| compound | space group | method | result |
|---|---|---|---|
| CaP4 | P21/c | r2SCAN | splitting of the top two valence bands 0.80 eV |
| C12H9CdCl2N3 | P-1 | r2SCAN+rVV10 | EFG tensor eigenvalue Vzz for Cd -4.24 ×10²¹ V/m²; quadrupole asymmetry parameter for cadmium 0.74 |